Simulation summary

We ran PBEsol on Zn substituting for Ni (site 3 of 5) in Ni12Sn3Bi (P4/mmm) (4.17% Zn) and found that its electronic density of states near the Fermi level (within about 0.4 eV) is 0.638 states/eV per atom.